DFT results

Calculations on a sheet of Y2Sb4Te9 with HSEsol yield an ionisation energy of 5.51 eV.